Q: What does PBEsol give for InBN2 (P-4m2)?
A: The theoretical energy band gap is 0.8 eV.

Q: What does r2SCAN+rVV10 give for Ni2InF8 (C2/m) (remark: not the ground state)?
A: The volume is 12 Å³/atom.

Q: What does r2SCAN give for KAuSe2 (P4/mbm)?
A: The lowest optical-branch frequency at the BZ center (negative for an imaginary mode) is 20.20 cm⁻¹, the average ε_∞ is 7.149 and the n_avg (long-wavelength limit, mean over directions) is 2.674.

Task: estimate the SG4 result for Ge4Si3C (Pm).
Answer: volume 18 Å³/atom

Q: What does r2SCAN+rVV10 give for GeBi2Te4 (R-3m) (at the lattice parameters of SnBi2Te4)?
A: The average nearest-neighbor distance is 3.054 Å and the ⟨d_NN⟩ (Ge site, 6-fold coordination) is 3.034 Å.

Task: estimate the revM06 result for ordered Cd0.8Hg0.2S (R3m).
Answer: theoretical E_g (direct) 2.933 eV

Q: What does AK13 give for Cs2KCuF6 (Fm-3m) (-1.6% biaxial strain parallel to (111))?
A: The magnetic moment is 0.2 μ_B/atom.

Task: estimate the PBEsol result for BaH2CdO2Cl2 (P3m1).
Answer: C13 30.04 GPa, C33 57.88 GPa, C44 12.59 GPa, Poisson's ratio ν_H in the Hill approximation 0.417, aggregate compressional wave velocity V_P 3.490 km s⁻¹ and polycrystalline transverse sound velocity 1.320 km s⁻¹

Q: What does HSE06 give for Lu2CuAu (Fm-3m)?
A: The lowest optical-branch frequency at the BZ center (negative for an imaginary mode) is 60.88 cm⁻¹.

Q: What does PBEsol give for PdNi2Ga (P4/mmm) (+0.8% biaxial strain parallel to (110))?
A: The magnetic moment is 0.2 μ_B/atom.

Task: estimate the HSE06 result for ordered In0.75Ga0.25As0.25P0.75 (R3m).
Answer: theoretical energy band gap 0.9 eV

Q: What does evGW0@r2SCAN give for KRbLaBiSe4 (P2/m)?
A: The theoretical energy band gap is 2.8 eV.

Q: What does r2SCAN give for Al2GeTe (I-42d) ([100], [001] shear strain component = +1.5%)?
A: The energy relative to the unstrained structure is 0.778 meV atom⁻¹ and the shearing stress is 0.621 GPa.

Q: What does HSE06 give for ZrS (P4/nmm) (-0.8% biaxial strain parallel to (110)) (remark: doubtful)?
A: The Fermi velocity averaged over the Fermi surface is 5.220 10⁵ m/s.

Task: estimate the r2SCAN-L result for AgYSn2 (P4/mmm) (remark: doubtful).
Answer: Fermi velocity averaged over the Fermi surface 6.298 10⁵ m/s

Task: estimate the N12-SX result for TiTa2Sb (Ama2).
Answer: theoretical energy band gap 0.0 eV